DFT results

Al2Fe2YC [P4/mmm, #123] was studied in r2SCAN, where its volume per atom equals 14.2 A^3/atom.
Within r2SCAN, GaMgCa [P-62m, #189] is found to have a volume per atom of 24.2 A^3/atom.